First-principles data

[r2SCAN] Nb5B6 (space group Cmmm), -2.4% biaxial strain in the (100) plane, other dimensions held: mean distance to the nearest neighbour = 2.070 Å, shortest distance from B to its first shell of neighbours = 1.763 Å, longest distance from B to its first shell of neighbours = 1.883 Å
[PBEsol] Sr2Mn4PbSi3 (space group Amm2), on the lattice of Sr2Mn4Si3Ge: mean distance to the nearest neighbour = 2.504 Å, mean distance from the Pb site to its 4 nearest neighbours = 2.585 Å
[PBEsol] Na2ZnSnCl6 (space group R3, no. 146), on the lattice of Na2CdSnCl6: mean distance to the nearest neighbour = 2.584 Å, mean distance from the Zn site to its 6 nearest neighbours = 2.503 Å
[r2SCAN] Mn2V3AlS8 (space group R-3m, no. 166), on the lattice of Mn2Cr3AlS8: mean distance to the nearest neighbour = 2.380 Å, mean distance from the V site to its 6 nearest neighbours = 2.438 Å
[r2SCAN] BaCuTe2 (space group P4/nmm, no. 129), +1% biaxial strain in the (001) plane, other dimensions held: mean distance to the nearest neighbour = 2.846 Å, shortest distance from Cu to its first shell of neighbours = 2.559 Å, longest distance from Cu to its first shell of neighbours = 2.729 Å
[HSE06] Rb2TeO2F4 (space group I4/m, no. 87), -2.25% uniaxial strain along [100], other dimensions held: mean distance to the nearest neighbour = 2.121 Å, shortest distance from Te to its first shell of neighbours = 1.801 Å, longest distance from Te to its first shell of neighbours = 1.932 Å
[PBEsol] Mg4S2SeTe (space group P3m1, no. 156), +2% biaxial strain in the (0001) plane, other dimensions held: mean distance to the nearest neighbour = 2.541 Å, shortest distance from Mg to its first shell of neighbours = 2.457 Å, longest distance from Mg to its first shell of neighbours = 2.839 Å
[r2SCAN] ZrTi2PdSi4 (space group Pm), +2.4% biaxial strain in the (010) plane, other dimensions held: mean distance to the nearest neighbour = 2.560 Å, shortest distance from Ti to its first shell of neighbours = 2.596 Å, longest distance from Ti to its first shell of neighbours = 3.087 Å
[PBEsol] FeIn (space group P6/mmm, no. 191), spins 120° order: mean distance to the nearest neighbour = 2.631 Å
[r2SCAN] La2Ni4CuSi3 (space group P-4m2), -1.5% biaxial strain in the (110) plane, other dimensions held: mean distance to the nearest neighbour = 2.489 Å, shortest distance from Cu to its first shell of neighbours = 2.373 Å, longest distance from Cu to its first shell of neighbours = 2.373 Å
[PBEsol] Ti3Te4 (space group C2/m), on the lattice of Ga3Te4: mean distance to the nearest neighbour = 2.734 Å, mean distance from the Ti site to its first shell of neighbours = 2.869 Å
[r2SCAN] InNaS (space group R-3m, no. 166), on the lattice of InCuS: mean distance to the nearest neighbour = 2.426 Å, mean distance from the Na site to its 2 nearest neighbours = 2.379 Å
[HSE06] PbZn3SSe3 (space group P3m1, no. 156), on the lattice of PbCd3SSe3: mean distance to the nearest neighbour = 2.636 Å, mean distance from the Zn site to its 4 nearest neighbours = 2.603 Å
[r2SCAN] IrCo2AgAl4 (space group R-3m), on the lattice of IrCo2NiAl4: mean distance to the nearest neighbour = 2.460 Å, mean distance from the Ag site to its 8 nearest neighbours = 2.531 Å
[r2SCAN] MgY3Sn2 (space group P4/mmm, no. 123), on the lattice of MgY3Ga2: mean distance to the nearest neighbour = 3.139 Å, mean distance from the Sn site to its 8 nearest neighbours = 3.175 Å
[r2SCAN] Na2BrI, sheet, on the lattice of Ag2BrI: mean distance to the nearest neighbour = 2.741 Å, height between the outermost atoms = 4.071 Å, mean distance from the Na site to its 7 nearest neighbours = 3.049 Å
[PBEsol] Ru2FeAl (space group Fm-3m, no. 225), spins tetrahedral: mean distance to the nearest neighbour = 2.554 Å
[PBEsol] Co4NiCu3 (space group R-3m, no. 166), +1% biaxial strain in the (10-10) plane, other dimensions held: mean distance to the nearest neighbour = 2.482 Å, shortest distance from Co to its first shell of neighbours = 2.482 Å, longest distance from Co to its first shell of neighbours = 2.500 Å
[PBEsol] In3Ga2As5 (space group P4/mmm, no. 123), on the lattice of In3Ga2Sb5: mean distance to the nearest neighbour = 2.810 Å, mean distance from the As site to its first shell of neighbours = 3.345 Å
[HSE06] Mg2Zn3S2Te3 (space group R3m, no. 160), -3% uniaxial strain along [1-100], other dimensions held: mean distance to the nearest neighbour = 2.476 Å, shortest distance from S to its first shell of neighbours = 2.332 Å, longest distance from S to its first shell of neighbours = 2.495 Å
[r2SCAN] Ti8Si2C3N (space group Cm, no. 8), +4.5% shear strain between [001] and [010]: mean distance to the nearest neighbour = 2.165 Å, shortest distance from N to its first shell of neighbours = 2.074 Å, longest distance from N to its first shell of neighbours = 2.235 Å
[r2SCAN] LaTiAgN (space group Cmcm, no. 63), on the lattice of LaZrAgN: mean distance to the nearest neighbour = 2.436 Å, mean distance from the Ti site to its 4 nearest neighbours = 2.205 Å
[PBEsol] D019 Fe3Ga (space group P63/mmc), spins up-up-down: mean distance to the nearest neighbour = 2.469 Å
[r2SCAN] scheelite SrWO4 (space group I41/a), +1.5% shear strain between [001] and [100]: mean distance to the nearest neighbour = 1.924 Å, shortest distance from Sr to its first shell of neighbours = 2.563 Å, longest distance from Sr to its first shell of neighbours = 2.632 Å